First-principles data

With DFT-r2SCAN, we obtain for a gallium dangling bond back-bonded to three nitrogen atoms near the interface of Si₃N₄ on polar Al₀.₂₅Ga₀.₇₅N faces (0.6 Å into the Al0.25Ga0.75N from interface 1, the metal face, (0001), of Al0.25Ga0.75N against Si3N4, total charge 0, reaction: Ga-H + HF → Ga-F + H2) (remark: one path at one site in one model; the bonds that change differ from those named; a doubtful saddle; no saddle lies above both ends; not checked against measurements) an energy of the transition state relative to the neutral passivated site alone and HF in the gas of 1.87 eV.
With HISS, we obtain for near-interface trivalent silicon (two Si back bonds, one O back bond), SiO₂ on Si(001) (1.2 Å into the Si from interface 1, total charge 0, reaction: Si-H + HF → Si-F + H2) (remark: one path at one site in one model; not checked against measurements) an energy of the transition state relative to the neutral passivated site alone and HF in the gas of 1.24 eV, an energy of the final state relative to the neutral passivated site alone and HF in the gas of -1.19 eV and a reaction energy from separated reactants to separated products of -1.19 eV.
Calculations on a gallium dangling bond back-bonded to three nitrogen atoms near the interface of Si₃N₄ on polar GaN faces (0.6 Å into the GaN from interface 1, the Ga face, (0001), of GaN against Si3N4, total charge 0, reaction: Ga-H + HF → Ga-F + H2) with HISS (remark: one path at one site in one model; not checked against measurements) yield an energy of the transition state relative to the neutral passivated site alone and HF in the gas of 1.82 eV, an energy of the final state relative to the neutral passivated site alone and HF in the gas of 0.85 eV and a reaction energy from separated reactants to separated products of -1.31 eV.
Calculations on a threefold-coordinated C atom on a top-layer Si site (three C neighbors, one dangling bond) near the polar 4H-SiC/SiO₂ interface in model 4 (0.9 Å into the 4H-SiC from interface 1, the Si face, (0001), of 4H-SiC against SiO2, total charge 0, reaction: C-H + HF → C-F + H2) with HISS (remark: one path at one site in one model; an end point may not be fully relaxed; more than one step, with one saddle converged; a lower spin state wasn't relaxed; not checked against measurements) yield an energy of the transition state relative to the neutral passivated site alone and HF in the gas of 4.47 eV.